Formula, Symmetry, Method, Free-carrier plasma frequency [eV], Root-mean-square Fermi velocity [×10⁵ m/s], Bulk resistivity × electron mean free path [×10⁻¹⁶ Ω m²], min. plasma freq. [eV], ħω_p (max) [eV], ρλ product along the best axis [×10⁻¹⁶ Ω m²]
Al2V2Ti, "P4/mbm, no. 127", DFT-r2SCAN, 2.67, 2.61, 20.4, 1.65, 3.99, 9.81
Ti2Mo2Rh, I4/mmm, DFT-r2SCAN, 3.82, 4.67, 17.9, 2.33, 4.38, 13.4
ScK2Cs3F9, "P-3m1, no. 164", DFT-r2SCAN, 0.41, 0.52, 195, 0.05, 0.51, 131
AlV12As3, "Pmmm, no. 47", DFT-r2SCAN, 2.63, 1.74, 14.4, 2.48, 2.85, 13.5
Zn2CoZr, "Cmcm, no. 63", DFT-r2SCAN, 2.90, 2.56, 16.9, 2.43, 3.55, 12.9
Pt5Au3, Cmmm, DFT-r2SCAN, 5.69, 4.70, 8.43, 5.55, 5.78, 8.08
La6RuPt3, P21/c, DFT-r2SCAN, 1.65, 2.30, 45.8, 1.56, 1.71, 43.2
TaTiGe2Sb2, "P4mm, no. 99", DFT-r2SCAN, 2.95, 4.32, 27.2, 1.45, 3.47, 20.3
Ga4Ru2CoY, "R-3m, no. 166", DFT-r2SCAN, 3.38, 3.77, 18.6, 1.70, 3.96, 14.3
Cr8MoTa3, "P3m1, no. 156", DFT-r2SCAN, 2.82, 2.07, 13.6, 2.79, 2.87, 12.6
IrRuY4, "P2_1/c, no. 14", DFT-r2SCAN, 2.37, 3.46, 31.7, 2.33, 2.41, 30.5
PdAu5Ga4, C2/m, DFT-r2SCAN, 5.74, 7.89, 12.8, 5.14, 6.16, 11.5